With r2SCAN+rVV10, we obtain for rock-salt MgO with 8 Be for Mg in 16 formula units (one quasi-random cell, stress-free) (remark: not checked against measurements; the rock-salt cell is probably only metastable; the rock-salt cell is far from its ideal form) an energy ΔE relative to a phase-separated mixture of 0.5 MgO (B1) and 0.5 BeO (B4) of 374.8 meV per formula unit.